DFT results

formula & system & theory & remark & minimum bond distance r_min(Ga–O) [Å] & d_max(Ga–O) [Å] & substrate–adsorbate bond distance d(Ga–O) [Å] \\
\hline
hydroxylated (010) face of beta-Ga2O3 bearing 5.8 terminal and 5.8 bridging OH groups per square nanometer & surface Ga atom (bonded to 5 O, and to O of the adsorbate; 1.8 Å below the adsorbate-free surface's top heavy atom) beside reacted acetylacetone (enol) (split into C5H7O2 (on Ga) and H (on O)), coverage = 0.73/nm2 & r²SCAN+rVV10 & other products may be lower & 1.91 & 2.10 & 2.04 \\